Crystal; Symmetry; Case; measured; Theory; Result
CeReIn₅; P4/mmm; -; -; DFT-PBEsol; "reflectance at 589 nm 49.44 %; refractive index at 589 nm 2.829; extinction coefficient at 589 nm 2.778; refractive index at 193 nm 0.991; extinction coefficient at 193 nm 2.546"
In₄NAs₃; Pmm2; -; -; DFT-r2SCAN; "reflectance at 589 nm 33.18 %; refractive index at 589 nm 3.416; extinction coefficient at 589 nm 0.973; refractive index at 193 nm 1.543; extinction coefficient at 193 nm 2.329"
Ga₃AlN₂As₂; Pm; with the lattice vectors of Ga₃AlN₂P₂; -; DFT-PBEsol; "reflectance at 589 nm 31.25 %; refractive index at 589 nm 3.493; extinction coefficient at 589 nm 0.371; refractive index at 193 nm 1.787; extinction coefficient at 193 nm 2.526"
Hg3CdS2Se2; Cmm2; on the lattice of Hg3ZnS2Se2; -; TM; "reflectance at 589 nm 28.78 %; refractive index at 589 nm 3.153; extinction coefficient at 589 nm 0.679; refractive index at 193 nm 2.197; extinction coefficient at 193 nm 1.596"
ordered Al₀.₈₇₅In₀.₁₂₅As; P-3m1; -; -; DFT-r2SCAN; "reflectance at 589 nm 56.35 %; refractive index at 589 nm 4.923; extinction coefficient at 589 nm 3.168; refractive index at 193 nm 1.077; extinction coefficient at 193 nm 2.935"
Sr₂LuInTe₄; P2/m; at a pressure of 3 GPa; -; DFT-PBEsol; "reflectance at 589 nm 33.78 %; refractive index at 589 nm 3.500; extinction coefficient at 589 nm 0.944; refractive index at 193 nm 1.213; extinction coefficient at 193 nm 2.108"
Ca2VO4; I-42d; no spin; -; MS2; "reflectance at 589 nm 10.40 %; refractive index at 589 nm 1.950; extinction coefficient at 589 nm 0.053; refractive index at 193 nm 2.058; extinction coefficient at 193 nm 0.980"
TaCrIr₆; P4/mmm; -; -; EV93; "reflectance at 589 nm 61.53 %; extinction coefficient at 589 nm 4.062; refractive index at 193 nm 1.049; extinction coefficient at 193 nm 2.216"
ZrTaNb; P3m1; -1.2% isotropic strain within the (0001) plane; -; WC; "reflectance at 589 nm 56.10 %; refractive index at 589 nm 2.465; extinction coefficient at 589 nm 3.233; refractive index at 193 nm 0.850; extinction coefficient at 193 nm 2.637"
Sn₄SO₇; R3; -; -; CAM-B3LYP; "reflectance at 589 nm 11.84 %; refractive index at 589 nm 2.050; extinction coefficient at 589 nm 0.000; refractive index at 193 nm 2.344; extinction coefficient at 193 nm 0.261"
NiSi; Pmmn; shear strain of +3.38% between the [001] and [010] directions; NiSi (Pnma): refractive index = 2.431 (at 590.4 nm, polycrystalline film); DFT (LDA); "reflectance at 589 nm 52.74 %; refractive index at 589 nm 3.437; extinction coefficient at 589 nm 3.067; refractive index at 193 nm 1.751; extinction coefficient at 193 nm 2.740"
Nb₂MoGe₂Si₄; C2; at a pressure of 6 GPa; -; DFT-r2SCAN; "reflectance at 589 nm 51.97 %; refractive index at 589 nm 5.037; extinction coefficient at 589 nm 2.346; refractive index at 193 nm 2.327; extinction coefficient at 193 nm 3.547"
HgGeSe; P21/m; -; -; DFT-PBEsol; "reflectance at 589 nm 67.25 %; extinction coefficient at 589 nm 4.886; refractive index at 193 nm 0.951; extinction coefficient at 193 nm 1.631"
Ta₃SBr₇; Cm; +3% [010] uniaxial strain, lateral dimensions fixed; -; rev-vdW-DF2; "reflectance at 589 nm 24.31 %; refractive index at 589 nm 2.911; extinction coefficient at 589 nm 0.296; refractive index at 193 nm 2.497; extinction coefficient at 193 nm 1.718"
TiTa₄W₅; P4/mmm; -; -; v2-sregTM; "reflectance at 589 nm 48.90 %; refractive index at 589 nm 2.953; extinction coefficient at 589 nm 2.737; refractive index at 193 nm 1.131; extinction coefficient at 193 nm 3.230"
Au5Sn; R32; -; -; DFT-PBEsol; "reflectance at 589 nm 69.18 %; refractive index at 589 nm 1.779; extinction coefficient at 589 nm 3.920; extinction coefficient at 193 nm 1.747"
KRuBi2O6; R3; -3.6% biaxial strain in the (0001) plane, other dimensions held; -; DFT-PBEsol; "reflectance at 589 nm 17.15 %; refractive index at 589 nm 2.053; extinction coefficient at 589 nm 0.769; refractive index at 193 nm 2.007; extinction coefficient at 193 nm 1.624"
Zr₂Ta₃Cr; R-3m; under uniaxial strain of -1.2% in the [1-100] direction; -; DFT-r2SCAN; "reflectance at 589 nm 58.61 %; refractive index at 589 nm 3.848; extinction coefficient at 589 nm 3.699; refractive index at 193 nm 1.597; extinction coefficient at 193 nm 2.580"
CdPbHg₆Se₈; Pm; -; -; DFT-PBEsol; "reflectance at 589 nm 30.51 %; refractive index at 589 nm 3.200; extinction coefficient at 589 nm 0.884; refractive index at 193 nm 1.814; extinction coefficient at 193 nm 1.930"
Ti₃Fe₄Sn; P4/mmm; with the lattice vectors of Ti₃Fe₄Ga; -; mBEEF; "reflectance at 589 nm 55.28 %; refractive index at 589 nm 5.335; extinction coefficient at 589 nm 2.754; refractive index at 193 nm 1.321; extinction coefficient at 193 nm 2.567"
In₅BAs₆; Pm; -; -; r²SCAN+rVV10; "reflectance at 589 nm 37.27 %; refractive index at 589 nm 3.797; extinction coefficient at 589 nm 1.097; refractive index at 193 nm 1.237; extinction coefficient at 193 nm 2.478"
Mo₂FeB₂; P4/mbm; (110)-plane biaxial strain: +2.4%, cell clamped out of plane; -; DFT-r2SCAN; "reflectance at 589 nm 55.68 %; refractive index at 589 nm 3.364; extinction coefficient at 589 nm 3.364; refractive index at 193 nm 1.786; extinction coefficient at 193 nm 2.546"
Cu₅Al₂; I4/mmm; at a pressure of 2.5 GPa; -; DFT-r2SCAN; "reflectance at 589 nm 70.97 %; refractive index at 589 nm 1.127; extinction coefficient at 589 nm 3.317; refractive index at 193 nm 1.249; extinction coefficient at 193 nm 1.920"
HfPdNi₂Si₄; Pm; -; -; MN15-L; "reflectance at 589 nm 52.29 %; refractive index at 589 nm 3.053; extinction coefficient at 589 nm 3.028; refractive index at 193 nm 1.772; extinction coefficient at 193 nm 2.358"